Computed values

[r²SCAN+rVV10] (2×1)-reconstructed Si(100) surface with each dimer atom capped by a single H, etch step (*O)2(*SiH)SiH + HCl(g) → (*O)(*SiH)SiHCl + *OH (HCl breaking the Si-O back bond; O inserted in two of its back bonds), 1.18 nm² cell: newly formed Si–Cl bond distance in the product state = 2.08 angstrom, newly formed O–H bond distance in the product state = 0.97 angstrom
[r²SCAN+rVV10] α-cristobalite SiO2(101) surface with 4.9 single silanols/nm², etch step (*O)3Si(NH2) + HCl(g) → (*O)3SiCl + NH3(g) (HCl replacing NH2), 1.63 nm² cell: newly formed Si–Cl bond distance in the product state = 2.04 angstrom